First-principles data

- Ce₂Co₂Si₃Ge₃ (C2): r2SCAN average Ge nearest-neighbor distance 2.304 Å, average Si nearest-neighbor distance 2.241 Å